Task: estimate the SevenNet-l3i5 (machine-learned potential) result for Ga4P2AsSb (Pmm2).
Answer: lowest zone-center optical phonon frequency (negative if imaginary) 67.80 cm-1

Task: estimate the r²SCAN result for S (P3221) (remark: doubtful: it relaxed to a cell whose proportions differ from the given one's by over 8%).
Answer: lowest zone-center optical phonon frequency (negative if imaginary) 92.95 cm-1

Q: What does PBE+D3(BJ) give for ordered CdTe$_{0.75}$Se$_{0.25}$ (P$\bar{4}$3m, cubic) (+3% isotropic strain within the (111) plane)?
A: The lowest zone-center optical phonon frequency (negative if imaginary) is 36.13 cm-1.

Q: What does PET-OMAD-S+D3(BJ) (machine-learned potential) give for zinc-blende gallium antimonide (F$\bar{4}$3m, cubic) (uniaxial [001] strain of -1.6%)?
A: The lowest zone-center optical phonon frequency (negative if imaginary) is 225.1 cm-1.